In2Th6O (Fm-3m) | r2SCAN (remark: the crystal is unstable) | energy given off on taking up solid Mg 4.18 eV per Mg atom
Ti3NbC3H (R3m) | r2SCAN | energy given off on taking up solid Mg 0.00 eV per Mg atom | mass that the first step takes up as Mg 0.0 %